Computed values

According to r2SCAN with semicore states, an O atom (bonded to 1 In and 2 Ga at 1.85 to 2.16 Å) in InGaZnO4 in the amorphous phase (quenched sample no. 1, free of defects) (remark: such values missed their lab check; a learned potential made the glass) has a C_Q(¹⁷O) of 5.18 MHz.
At the transition-state theory on ωB97M-V//r2SCAN+rVV10 level, the reaction O-H* + Hf(OtBu)4 → O-Hf(OtBu)3* + tBuOH (Hf(OtBu)4 = tetrakis(tert-butoxo)hafnium) at a full inhibitor layer of trimethoxy(propyl)silane (bound by Si(nPr)(OMe)3 + H* → SiC5H13O2* + CH4O; 2.8 per nm²) on a-SiO2 (4.1 OH/nm²) (1.45 nm² supercell, gas pressure 10 Pa) (remark: not checked against measurements; from a constrained structure, not a true saddle; one patch of a glass that a learned potential made; the slab has a lower form; with estimated vibrations) shows an Arrhenius activation energy of the surface reaction starting from the adsorbed state at 250 °C of 4.22 eV, a log10 of the rate constant from the adsorbed state in s⁻¹ at 250 °C of -31.9 and a log10 of the probability of reaction per gas-surface collision at 250 °C of -44.1.